DFT results

rev-vdW-DF2 run on an adlayer of tmeda on Ni/Si-terminated NiSi(010) (axes b < a < c), 1.73 nm² cell, tmeda: tetramethylethylenediamine (remark: not checked against measurements) finished: mean adsorption energy (per adsorbate, negative for favorable adsorption) at a surface density of 0.6 nm⁻² = -2.01 eV, mean adsorption energy (per adsorbate, negative for favorable adsorption) at a surface density of 1.2 nm⁻² = -1.67 eV, mean adsorption energy (per adsorbate, negative for favorable adsorption) at a surface density of 1.7 nm⁻² = -1.41 eV, mean adsorption energy (per adsorbate, negative for favorable adsorption) at a surface density of 2.3 nm⁻² = -1.13 eV
optB88-vdW//rev-vdW-DF2 run on ethylbenzene-covered Ru(101̄5), 1.69 nm² cell, PhEt: ethylbenzene (remark: not checked against measurements; at best metastable in rev-vdW-DF2; a forced packing, past saturation) finished: mean adsorption energy (per adsorbate, negative for favorable adsorption) at a surface density of 3.0 nm⁻² = -1.49 eV
r2SCAN+rVV10//rev-vdW-DF2 run on an adlayer of AlF on Ir(111), 1.03 nm² cell (remark: not checked against measurements; lies above a mixture of thinner and denser layers in rev-vdW-DF2) finished: mean adsorption energy (per adsorbate, negative for favorable adsorption) at a surface density of 5.8 nm⁻² = -4.27 eV, mean adsorption energy (per adsorbate, negative for favorable adsorption) at a surface density of 9.7 nm⁻² = -4.20 eV
rev-vdW-DF2 run on adsorbed C₂H₄ on the (211) surface of rhodium, simulation cell of 1.07 nm² in the surface plane finished: mean adsorption energy (per adsorbate, negative for favorable adsorption) at a surface density of 0.9 nm⁻² = -1.63 eV, mean adsorption energy (per adsorbate, negative for favorable adsorption) at a surface density of 1.9 nm⁻² = -1.60 eV, mean adsorption energy (per adsorbate, negative for favorable adsorption) at a surface density of 2.8 nm⁻² = -1.60 eV, mean adsorption energy (per adsorbate, negative for favorable adsorption) at a surface density of 3.7 nm⁻² = -1.45 eV, mean adsorption energy (per adsorbate, negative for favorable adsorption) at a surface density of 4.7 nm⁻² = -1.35 eV, mean adsorption energy (per adsorbate, negative for favorable adsorption) at a surface density of 5.6 nm⁻² = -1.27 eV
rev-vdW-DF2 run on Si-terminated CoSi₂(111) with an adlayer of CH₃, simulation cell of 1.12 nm² in the surface plane (remark: not checked against measurements; the surface itself rearranges; lies above a mixture of thinner and denser layers in rev-vdW-DF2; the thin slab's top layer has slid) finished: mean adsorption energy (per adsorbate, negative for favorable adsorption) at a surface density of 5.4 nm⁻² = -2.42 eV
r2SCAN+rVV10//rev-vdW-DF2 run on adsorbed C₆H₆ on the (321) surface of molybdenum, simulation cell of 1.67 nm² in the surface plane (remark: not checked against measurements; a forced packing, past saturation) finished: mean adsorption energy (per adsorbate, negative for favorable adsorption) at a surface density of 3.0 nm⁻² = -2.01 eV
RPBE//rev-vdW-DF2 run on Al-terminated Al₃Ta(110) with an adlayer of CH₃, simulation cell of 1.4 nm² in the surface plane (remark: not checked against measurements; the surface itself rearranges; may be far too high, as forms that rebuild the surface were set aside) finished: mean adsorption energy (per adsorbate, negative for favorable adsorption) at a surface density of 12.9 nm⁻² = -0.80 eV
r2SCAN+rVV10//rev-vdW-DF2 run on C₆H₆ adsorbate layer on the Si termination of hexagonal MoSi₂(101̄1), simulation cell of 1.07 nm² in the surface plane (remark: not checked against measurements; a forced packing, past saturation) finished: mean adsorption energy (per adsorbate, negative for favorable adsorption) at a surface density of 2.8 nm⁻² = 0.20 eV